Simulation summary

With DFT (PBE), we obtain for ScSnSbTe4 (F222, orthorhombic) a calculated energy gap of 0.00 eV. Calculations on ordered MgS0.8Te0.2 (R-3m, rhombohedral) with DFT (PBEsol) yield an a-axis length of 3.767 Å, a unit cell dimension c of 46.23 Å, a mass per unit volume of 3.308 g/cm3, a mean distance to the closest neighbouring atom of 2.645 Å and a shortest nearest-neighbor distance of 2.620 Å. With PBE+D3(BJ), we obtain for a sheet of 4H-SnS2 (P63mc) (3 layers) a direction-averaged hole mass m_h (harmonic mean) of 1.980 mₑ. Calculations on a Cl atom occupying an O lattice site (next to 1 Al and 3 Ga) in ordered AlIn0.5Ga0.5O3 (P-3m1, trigonal) (Cl doping level: 16.7%) with HSEsol (remark: doubtful) yield a total spin moment per cell of 0.439 μB and a highest spin magnetic moment among all atomic sites of 0.208 μB. With r2SCAN meta-GGA, we obtain for chalcopyrite MgSiAs2 (110) (I-42d, tetragonal) (8.4 Å thick film) a surface energy σ of 0.74 J/m^2. With DFT (PBEsol), we obtain for 4H-Ge (0001) (P63/mmc, hexagonal) (19.7 Å layer with hydrogen surface passivation) (remark: doubtful: the gap is so narrow that the bands may be crossed or inverted) a calculated energy gap of 0.06 eV. Experimentally, HgSe (F-43m) has an ionisation energy of 5.8 eV (photoelectric threshold). Calculations on the (110) surface of zinc-blende HgSe (F-43m) (17.4 Å film) with DFT (PBEsol) yield an ionization potential of 5.22 eV. Calculations on Na6AgAuO2 (Fm-3m, cubic) with SevenNet-l3i5+D3(BJ) (machine-learned potential) yield an average volume per atom of 19.3 A^3/atom. With r2SCAN meta-GGA, we obtain for Ti2ZnSn (Pmmm, orthorhombic) an average volume per atom of 17.1 A^3/atom. With DFT (PBEsol), we obtain for TiAu3 (100) (I4/mmm, tetragonal) (6.4 Å thick film) a magnetization M of 0.00 μB/atom. With DFT (PBEsol), we obtain for Zn3STe2 (010) (Cm, monoclinic) (12.6 Å thick film) an ionization potential of 5.28 eV. Calculations on BaNiS2 (P4/nmm, tetragonal) with DFT (PBE) yield a density of states N(E) averaged over approximately E_F ± 0.4 eV of 0.541 states/eV per atom. With r²SCAN+D3(BJ), we obtain for a Bi atom occupying a Sn lattice site (next to 3 S and 3 Se) in TiSn2S3Se3 (P3m1, trigonal) (Bi doping level: 12.5%) an a-axis length of 3.672 Å, a unit cell dimension c of 18.10 Å, an average nearest-neighbor distance at the 6-coordinate dopant site of 2.739 Å and a relative variation of the volume per atom of 1.087 %. Calculations on Ba2F2ICl (P4mm, tetragonal) with DFT (PBEsol) yield a mass per unit volume of 4.987 g/cm3, a mean distance to the closest neighbouring atom of 2.879 Å, an avg. distance from I to its 18 NNs of 3.957 Å and an avg. distance from Cl to its 18 NNs of 3.796 Å. Calculations on RuCoNiPt2Al5 (Amm2, orthorhombic) with DFT (PBEsol) (remark: doubtful: it includes the strain energy of another functional's geometry) yield a heat of formation of -0.78 eV per atom. As measured, GaP (F-43m) has a band gap of 2.25 eV (p-type). Calculations on an As atom occupying a P lattice site in GaP (1-in-16 replacement) with HSE06@PBE yield a calculated max. energy gap near E_F of 2.262 eV and a calculated energy separation between the highest filled and lowest empty states of 2.262 eV.